Calculations on Al₂Ni (space group Cmcm) with HSE12s yield a DOS within ~0.2 eV of E_F of 0.330 states/eV per atom.